Calculated properties

We ran ωB97X-D3(BJ) on the gas-phase protolysis NbH3Cp2 + HI → NbH2Cp2I + H2 and found that its r(Nb–H) of the reacting bond in the first reactant is 1.74 Å, its Nb-H Mayer BO (reacting bond, reactant 1) is 0.85, its Hirshfeld partial charge on the Nb atom of the first reactant is 0.41 e, its r(H-I) for the reacting bond of reactant 2 is 1.61 Å and its H–I Mayer bond order in the second reactant (reacting bond) is 0.99.